Calculated properties

Within HSE06 hybrid DFT, Y2Sc8AlGaN12 [Cm] is found to have an average distance between Ga and its 6 nearest neighbours of 2.187 Å and an average distance between Al and its 6 nearest neighbours of 2.148 Å.

Within r2SCAN meta-GGA, La2Ir2Ga3 [C2/m] is found to have an average distance between Ga and its 6 nearest neighbours of 2.720 Å.